First-principles data

| crystal | symmetry | functional | calculated smallest valence-to-conduction band separation at the same k-point [eV] |
|---|---|---|---|
| CuGaGeS4 | I-4 | hybrid DFT (HSE06) | 2.76 |
| trigonal Be$_{2}$GaPTe$_{2}$ | P3m1, No. 156 | hybrid DFT (HSE06) | 1.45 |